Al3Sc in Pm-3m, No. 221, substrate-free layer, 0.61 nm thick, parallel to the (100) plane, 3 atomic planes, Al termination on each side, ordered Cl adsorption on the top surface at 6 atoms nm⁻²; r²SCAN; vertical distance of chlorine above the slab's uppermost atom: 1.91 Å; shortest Cl–Al adsorbate–substrate distance: 2.40 Å
gaseous SiClBrI2⁻, doublet, anion of: bromochlorodiiodosilane; ωB97X-D3(BJ); Hirshfeld spin density on Br: 0.05; Hirshfeld atomic spin population of each I: 0.28
transition state for the gas-phase addition reaction MoO2Cl2 + CH3OH → MoO(CH3O)(OH)Cl2, on the S = 0 spin surface; ωB97X-D3(BJ); abs(ν_imag): 1355 1/cm; net charge of the first reactant fragment from Hirshfeld population analysis: -0.02 e
CdTe in F-43m, S on Te's site at the coherent twin boundary on (111), a rotation twin, charge 0; HSE06 on r²SCAN geometries (remark: not checked against measurements); E_seg at the site nearest the fault plane, negative for binding: -0.005 eV
hexagonal BN, hydrogen at an interstitial site next to a carbon substitutional on boron, at the measured lattice, charge 0, C3v symmetry, atom: the defect's C, with 1 H and 3 N as neighbours; r²SCAN; ω_E (stiffest axis, all other atoms clamped): 1134 1/cm; second-highest vibrational wavenumber from the single-atom partial Hessian (all other atoms frozen): 985 1/cm; ν̃_E (softest axis, all other atoms fixed): 984 1/cm
SiClCH2CHCH2(a) → CH2CHCH2(a) + SiCl(a), CoSi(100), Co/Si termination; rev-vdW-DF2; C-Si separation at the saddle point for the dissociating bond: 2.44 Å; magnitude of the imaginary frequency at the transition state in the rigid-slab approximation: 224 1/cm; transition-state net Bader charge of the adsorbate: -0.40 e; zero-point energy correction to the forward activation energy: -0.05 eV
a Si dangling bond (backed by two Si and one O) with B in place of the Si near the interface of HfO2/SiO2 on Si(001), 0.6 Å into the Si from interface 1, the upper (001) face of Si against SiO2; HSE06 (remark: one site in one model; a metastable level; its depth differs with its charge; this method missed its lab check); thermodynamic transition level ε(+2/+1) relative to the Si valence band maximum: 0.06 eV
CH3CHO(ads) → CH2CHO(ads) + H(ads) on the Ru(0001) surface; r²SCAN+rVV10//rev-vdW-DF2 (remark: not checked against measurements); energy change of the surface reaction, each species adsorbed on its own: -0.63 eV
reaction Mo((CH3)3CN)2(N(CH3)2)2* → Mo((CH3)3CN)2(CH3NCH2)(N(CH3)2)* + H* on Mo(110); RPBE//rev-vdW-DF2; E_a from the adsorbed reactant: 0.48 eV; energy of the activated complex relative to the reactant in the gas phase: 0.05 eV
2H-WSe2 (P63/mmc) with Ta on 12.5% of the W sites (2.0×10²¹ cm⁻³), bulk layered crystal, periodic array of neutral dopants, at the undoped r2SCAN+rVV10 lattice, no spin-orbit coupling; TASK on r²SCAN+rVV10 geometries (remark: not checked against measurements); total magnetic moment per dopant: 0.18 Bohr magnetons; site-projected magnetic moment of Ta: 0.03 Bohr magnetons; spin moment on the atoms adjacent to Ta: 0.00 Bohr magnetons
melt-quenched amorphous InGaZnO4 (quench rate 270 K/ps), O atom (bonded to 2 In and 1 Ga; 2.64 Å from the defect) at interstitial H (charge +1; as a hydroxyl; nearest metals Zn at 2.6 Å, Zn at 2.6 Å, Zn at 2.7 Å, In at 2.9 Å and Ga at 3.1 Å); LAK on r²SCAN geometries (remark: such values missed their lab check; a learned potential made the glass); ¹⁷O quadrupole coupling constant (C_Q): 4.61 MHz
gas-phase reaction [InCl2(NH2)]2 → 2 InCl2(NH2); a collision-limit estimate on ωB97M-V//PBE0-D3(BJ) (remark: not checked against measurements); log10 of the upper limit to the high-pressure-limit rate constant (s⁻¹) at 200 °C: -5.5; log10 of the upper limit to the high-pressure-limit rate constant (s⁻¹) at 300 °C: -0.8; log10 of the upper limit to the high-pressure-limit rate constant (s⁻¹) at 400 °C: 2.5
bare W(110) surface, reaction [C5H7O2]* + Mo(NMe2)4 → NMe2* + [C5H7O2]Mo(NMe2)3* (Mo(NMe2)4 = tetrakis(dimethylamido)molybdenum) at a full inhibitor layer of acetylacetone (enol) (bound by Hacac → C5H7O2* + ½ H2; 2.7 per nm²), less one molecule per cell,, lateral cell area: 1.48 nm²; rev-vdW-DF2//r²SCAN+rVV10 (remark: not checked against measurements); reaction energy to the adsorbed products, relative to the separated reactants: -0.34 eV
the gas-phase dissociative ionization e⁻ + Sn(O2CH)2 → Sn(O2CH) + O2CH⁺ (rearranged) + 2 e⁻; B2GP-PLYP-D3(BJ)//ωB97X-D3(BJ) (remark: not checked against measurements); thermochemical reaction threshold ΔE(0 K): 11.76 eV
α-cristobalite SiO2(101) with 4.9 single silanols per nm², Cl atom (in Cl3H2HfO3Ti; bonded to Ti; accepting an H bond from O; one of 3 alike) of the adsorbed product of the step Hf-O-H* + TiCl4 → Hf-O-TiCl3* + HCl (earlier: HfCl4 binds at O-H and loses Cl as HCl, then H2O replaces the grafted group's Cl with OH, releasing HCl (three times)), coverage 0.61 per nm²; r²SCAN ΔSCF on r²SCAN+rVV10 geometries (remark: its lab check passed, but had no case like this; the product may have lower forms); Cl 2p3/2 BE (vs. E_vac of the adsorbate-free surface, one-point calibration to experiment): 204.48 eV
Er-doped wurtzite AlN with Er on 41.7% of cation sites, no applied stress, one quasirandom Al28Er20N48 supercell, single-domain homogeneous reversal by way of the h-BN-type structure; LDA (remark: not checked against measurements); energy barrier to polarisation reversal, ΔE_b: 122.0 meV per formula unit; energy of the polarization-reversed state with respect to the starting state, for a fixed dopant arrangement: -8.1 meV per formula unit; half of the polarisation reversal 2P_s along the c-axis: 101.0 μC/cm²
the gas-phase dissociative ionization e⁻ + Ir(EtCp)(C2H4) → Ir(EtCp)⁺ + C2H4 + 2 e⁻; r²SCAN-D4//ωB97X-D3(BJ) (remark: not checked against measurements); thermochemical reaction threshold ΔE(0 K): 9.43 eV
gas-phase dissociation AlCl(OEt) → Al(OEt) + Cl; CCSD(T)//ωB97X-D3(BJ) (remark: not checked against measurements); dissociation energy at 0 K: 2.94 eV
a-Si3N4 with 4.3 NH2/nm² and 4.3 NH/nm², reaction N-H* + HfCl4 → N-HfCl3* + HCl at a full inhibitor layer of butanoic acid (bound by nPrCOOH + NH2* → C4H7O2* + NH3; 4.3 per nm²), lateral cell area: 1.16 nm²; ωB97M-V//r²SCAN+rVV10 (remark: not checked against measurements; its edge-sharing tetrahedra may be unusually reactive; one patch of a glass that a learned potential made; the slab has a lower form); E(separated products) − E(separated reactants): -0.27 eV
gas-phase ion-pair formation e⁻ + BaMe → Ba⁺ + CH3⁻ + e⁻; B2GP-PLYP-D3(BJ)//ωB97X-D3(BJ) (remark: not checked against measurements); thermochemical reaction threshold ΔE(0 K): 6.91 eV
amorphous Ga-Zn oxide (Ga:Zn = 2:1), O atom (bonded to 2 Ga and 1 Zn; 3.03 Å from the defect) at interstitial H (charge -1; as a hydroxyl; nearest metals Zn at 2.6 Å, Zn at 2.6 Å, Zn at 2.6 Å, Zn at 2.7 Å and Zn at 2.7 Å); LAK on r²SCAN geometries (remark: such values missed their lab check; a learned potential made the glass; metals trap two of the electrons, and in HSE06 such forms are almost never as stable as charge +1; includes a lasting rearrangement of the glass; the sign means little, as η is near 1); ¹⁷O quadrupole coupling constant (C_Q): 3.44 MHz
ScCuGe in P-62m, No. 189, after r2SCAN structural relaxation; LAK + Boltzmann transport with a constant mean free path (remark: not checked against measurements); transverse orbital magnetoresistance Δρ/ρ at Bλ = 100 T nm (averaged over three axes): 1.1 %; transverse orbital magnetoresistance Δρ/ρ at Bλ = 1000 T nm (averaged over three axes): 59 %; three-axis-averaged longitudinal orbital magnetoresistance at Bλ = 100 T·nm: 0.34 %; three-axis-averaged longitudinal orbital magnetoresistance at Bλ = 1000 T·nm: 10 %
gas-phase reaction SnCl4(NMe3) → SnCl4 + NMe3; ωB97M-V//PBE0-D3(BJ) (remark: not checked against measurements); bond dissociation enthalpy (BDE) at 298 K: 76.8 kJ/mol; reaction free energy at 298 K and 1 bar: 26 kJ/mol; reaction free energy at 500 K and 1 bar: -10 kJ/mol; reaction free energy at 700 K and 1 bar: -44 kJ/mol
amorphous In-Zn-O with In:Zn = 1:3, O atom (bonded to 1 In and 3 Zn; 2.98 Å from the defect) at interstitial H (charge -1; as a hydroxyl; nearest metals In at 2.4 Å, Zn at 2.5 Å, Zn at 2.6 Å, Zn at 2.8 Å and Zn at 2.9 Å); r²SCAN (remark: not checked against measurements; a learned potential made the glass; it may ionize in a larger cell; metals trap two of the electrons, and in HSE06 such forms are almost never as stable as charge +1; includes a lasting rearrangement of the glass; without the cell's charged background, about 0.2 eV higher per unit of positive charge; with the core hole its sign may differ); initial-state oxygen 1s core-electron binding energy minus its mean value in the film without defects: -0.02 eV; initial-state chemical shift of the O 1s XPS binding energy from the same atom's defect-free value: -0.13 eV